## BaPtZn3 intermetallic [#36], (010) facet, 12.0 Å thick layer
GGA-PBEsol results
N(E) within ~0.2 eV of EF: 0.502 states/eV per atom

## Ti3Ni4 intermetallic [#148], Ta substitutional on Ni (14-fold site), 1 of 16 replaced
LDA results
N(E) within ~0.4 eV of EF: 0.931 states/eV per atom

## (010) Rb2CdFCl3 surface [#71], 12.9 Å thick layer
PET-MAD-S 1.6 (machine-learned potential) results
surface energy per unit area: 0.24 J m⁻²

## calcium magnesium scandium oxide CaMgSc4O8 [#160]
HSE06+SOC results
calculated largest gap near EF: 5.669 eV
calculated energy gap between occupied and unoccupied states: 5.669 eV